DFT results

Ge vacancy (V_Ge) near the interface of a coherent Si0.5Ge0.5 film on Si(001), 7.8 angstroms inside the Si0.5Ge0.5 from interface 1, at a site with 2 Ge and 2 Si bonds by DFT (r2SCAN) (remark: one site in one model; shallow levels aren't counted; a nearby site is lower; a lower state of another sort isn't counted) -> stable charge state q at EF = EV (Si0.5Ge0.5) 0.00 e, q (EF at Si0.5Ge0.5 CBM) -2 e